Calculated properties

Formula & Space group & System & Functional & Result \\
\hline
CrK₃S₄ & Fmm2 & - & r²SCAN+rVV10 & theoretical density 2.30 g/cc; energy above the lowest-energy combination of other phases 87 meV atom⁻¹; cohesive energy Ec 3.47 eV/atom; DOS(EF) 0.58 per eV per atom \\
Na₃Ag₂CuC₆N₆ & C2/m & - & DFT-HSE06 & calculated bandgap 3.01 eV \\
Heusler Fe2TiSn & Fm-3m & - & DFT-r2SCAN & calculated bandgap 0.00 eV \\
NiAl2S4 & P-3m1 & - & DFT-r2SCAN & formation enthalpy -1.03 eV/atom \\
Ca₇Na & Im3̄m & - & DFT-r2SCAN & theoretical density 1.48 g/cc; cohesive energy Ec 1.91 eV/atom; DOS(EF) 1.281 per eV per atom \\
Y2Th4O11 & Cm & - & DFT-r2SCAN & net magnetic moment μ 0.00 μ_B/atom \\
AlLiKRbF₆ & F4̄3m & - & G0W0 with the Bethe-Salpeter equation (from r²SCAN) & calculated Eg^opt (G0W0+BSE) 11.31 eV; energy of the lowest-lying direct excitonic state at the G₀W₀+BSE level 11.31 eV; calculated electron–hole binding energy counted in the optical gap E_opt 1.49 eV \\
PdAg₂Cl₆ & P3̄1m & - & r²SCAN+rVV10 & net magnetic moment μ 0.00 μ_B/atom \\
NaSrGdCl6 & P3 & - & r²SCAN+rVV10 & theoretical density 3.82 g/cc; energy above the lowest-energy combination of other phases -2 meV atom⁻¹; cohesive energy Ec 4.35 eV/atom \\
Hf5V2O13 & Cm & - & DFT-PBE & formation enthalpy -3.07 eV/atom \\
RhSc₃Y & Pbcm & - & DFT-PBE & net magnetic moment μ 0.14 μ_B/atom \\
Ni₃Ti₃SiP₂ & P6̄2m & - & DFT-r2SCAN & modulus of rigidity (G) 112 GPa; Young's modulus E 282 GPa \\
CoSrF₆ & R3̄ & - & r²SCAN+U & formation enthalpy -2.72 eV/atom \\
AgCl₂ & P2/c & - & DFT-HSE06 & mean atomic volume 29.5 Å³/atom \\
Hf₂Br₃Cl₃ & Pmmn & - & r²SCAN+rVV10 & mean atomic volume 28.2 Å³/atom \\
UPaO₅ & Ima2 & - & r²SCAN+rVV10 & theoretical density 10.79 g/cc; cohesive energy Ec 7.53 eV/atom \\
Ba2Mn3As4 & Amm2 & - & DFT-r2SCAN & theoretical density 5.55 g/cc; energy above the lowest-energy combination of other phases 2 meV atom⁻¹; cohesive energy Ec 3.79 eV/atom \\
KGdCu2As2 & P-3m1 & - & DFT-r2SCAN & mean atomic volume 22.0 Å³/atom \\
Ni₂VHf₃Si₄ & Cm & - & DFT-r2SCAN & theoretical density 9.15 g/cc; cohesive energy Ec 5.96 eV/atom; DOS(EF) 0.49 per eV per atom \\
CaBrCl & Pmn2₁ & - & DFT-PBE & mean atomic volume 31.6 Å³/atom \\
NiMo₄H₅ & I4/m & - & DFT-r2SCAN & net magnetic moment μ 0.00 μ_B/atom \\
Nb3B8 & C2/m & - & DFT-PBE & net magnetic moment μ 0.00 μ_B/atom \\
BiSrCs & Pnma & - & r²SCAN with spin-orbit coupling & spin splitting at the top of the valence band with the r2SCAN meta-GGA 0.000 meV; r2SCAN-calculated Rashba SOC parameter α of the VB edge 0.00 eV Å; conduction-band-edge spin splitting calculated with r²SCAN 0.000 meV; CBM Rashba splitting parameter calculated with r²SCAN 0.00 eV Å; valley splitting Δv of the valence band edge at the r²SCAN level 0.000 meV \\
AlFeMnV & F4̄3m & double counting: fixed, kelvin: 600 & PBEsol+DMFT at 600 K with a fixed double counting, paramagnetic & calculated paramagnetic-phase band gap from dynamical mean-field theory 0.0 eV; mass enhancement m*/m from DFT+DMFT 2.0; DMFT electronic specific heat coefficient per formula unit 25.8 mJ/(mol K²); maximum single-axis long-lived local moment of the paramagnetic phase from DMFT 1.2 μB; largest instantaneous local magnetic moment along one axis from DMFT 2.28 μB \\
NiCs₂SbP & P2₁/m & - & DFT-HSE06 & calculated bandgap 1.45 eV \\
NaFe2O4 & P-1 & - & r²SCAN+U+rVV10 & formation enthalpy -1.57 eV/atom \\
FeF₄ & Fdd2 & - & r²SCAN+U & formation enthalpy -2.07 eV/atom \\
CuMn₂RbSb₂ & P4/nmm & - & DFT-r2SCAN & formation enthalpy -0.25 eV/atom \\
Ca2MgIr2 & C2/c & - & DFT-r2SCAN & mean atomic volume 21.7 Å³/atom \\
TlBSe₂S & Cc & - & vdW-DF-cx & calculated bandgap 0.76 eV \\
SrBaCs₂I₆ & C2/m & - & r²SCAN+rVV10 & mean atomic volume 48.6 Å³/atom \\
CrCdKO₃ & P3m1 & start: HSE06 & spin-polarised G0W0@HSE06 & energy of the lowest unoccupied d state relative to the CBM (G0W0 on HSE06) 0.43 eV \\